[PBEsol] amorphous SiO2 with 4.1 OH per nm², band of the O-H stretch of OH bonded to Hf (one mode per cell) at the reacting site after the step (O)2HfCl2* + H2O → (O)2HfCl(OH)* + HCl (earlier: HfCl4 binds at O-H and loses Cl as HCl, then the grafted group loses Cl as HCl to another O-H), 1.5 nm² cell (remark: not checked against measurements; one small patch, and a learned potential made the glass; the product may have lower forms): out-of-plane IR intensity per cell = 85 km/mol